DFT results

InGa3P2Sb2 (P3m1) by PBEsol => θD^el 285.2 K
TiGaN2 (P4/mmm) by PET-OMAD-S (machine-learned potential) => θD^el 775.5 K